Computed values

| Compound | Space group | Case | Theory | Remark | Marcus barrier for hole capture in charge state -1 [eV] |
|---|---|---|---|---|---|
| monoclinic hafnia | P2_1/c | Sr_Hf, μ_tot(q = 0) = 0 μB, μ_tot(q = -1) = 1 μB, q = 0 in a metastable atomic configuration | HISS | one charge is never the lowest (negative U); the host also self-traps holes; from an extrapolated curve; such barriers missed their lab check, and real ones can be far lower | 0.30 |